Simulation summary

Mg6 Pt1 Rh1 in C2/m, #12, neutral Rh vacancy (VRh), periodic cell with 32 atoms by r2SCAN => average DOS within approximately ±0.4 eV of the Fermi level 0.349 states/eV per atom
Cd4HgS3Te2 in Cm, neutral Cd vacancy (next to 3 S and 1 Te), 30-atom cell, from the pure elements by SevenNet-l3i5 (machine-learned potential) => ΔEf 2.3 eV
As1 Rh2 Sb1 in P21/c, #14 by r2SCAN => shortest interatomic distance d_min 2.429 Å
Ir3Co in C2/m, Pt substituting for Ir (next to 3 Co and 9 Ir), 1 in 27 by PBEsol => lattice parameter along the a axis 4.640 Å, lattice constant b 2.678 Å, lattice constant c 8.703 Å, mean distance between the dopant and its 12 nearest neighbours 2.683 Å, relative variation of the volume per atom 0.215 %